Calculated properties

DFT-r2SCAN predicts that a carbon–aluminum defect pair (C_Si–Al_Si) in β-Si3N4 (overall spin moment 1 μB when the defect charge is 0, 0 μB when it is -1, metastable arrangement when it is 0) (remark: such values missed their lab check) has an effective phonon energy at charge 0, 0/-1 configuration coordinate of 52 meV, a reorganization energy in charge state -1, from the optimized geometry of charge state 0 of 0.75 eV, a HR factor, q = -1, starting at the q = 0 geometry of 9.1, an effective phonon energy at charge -1, 0/-1 configuration coordinate of 72 meV and an emission FWHM at 0 K for electron capture in charge state 0 of 0.64 eV.
DFT-HSE06 gives a gold-for-zirconium substitution (Au_Zr) in monoclinic ZrO2 (net spin moment: 0 μB for charge +1, 1 μB for charge 0) (remark: one charge is never the lowest (negative U); one vibration describes it poorly; such values missed their lab check) an effective phonon energy at charge +1, +1/0 configuration coordinate of 88 meV, a HR factor, q = 0, starting at the q = +1 geometry of 82 and an effective phonon energy at charge 0, +1/0 configuration coordinate of 30 meV.